r2SCAN+U run on rutile NiF2 finished: net moment = 0.00 μB per atom